Simulation summary

At the r2SCAN on HSE06 geometries level, the complex formed by Li at the Al position and Sc at the Al position in aluminum nitride (charge -1, spin 1/2, about Cs symmetry, nucleus: N with 2 Al at 1.85 Å, 1 Sc at 2.05 Å and 1 Li at 2.29 Å, with the most spin) (remark: in a test radical the isotropic part was over 25% off the all-electron value) shows an isotropic hyperfine parameter A_iso of ¹⁴N of 38.2 MHz and an axial part b of the ¹⁴N hyperfine interaction (A∥ = a_iso + 2b) of 30.5 MHz.